DFT results

orthorhombic Al2CdBaSi (space group Imm2, orthorhombic)
functional: r²SCAN
theoretical band gap: 0.00 eV

Ag2B2TeS2Se (space group C2), +1.2% biaxial strain in the (001) plane
functional: HSE
theoretical band gap: 2.00 eV

tetragonal Sn2NiRhCa (space group I-4m2, tetragonal)
functional: GGA-PBEsol
theoretical band gap: 0.00 eV

CsRbPb2STe2 (space group Cm), +1.8% shear strain between [001] and [010]
functional: LAK
theoretical band gap: 1.21 eV

Al3W2V (space group P4/mmm)
functional: HSE
remark: doubtful: the cell isn't fully relaxed
theoretical band gap: 0.00 eV

YMg5 (space group P6/mmm)
functional: TM
theoretical band gap: 0.00 eV

hexagonal Gd2O3
functional: DD-r2SCANH
remark: doubtful: the k-points may have missed a band edge, or a crossing of bands
theoretical band gap: 6.08 eV
experiment: Gd2O3 (cubic, Ia-3): band gap 5.4 eV

hexagonal RbIBr2 (space group P6_3/mmc, hexagonal)
functional: HSE
theoretical band gap: 3.06 eV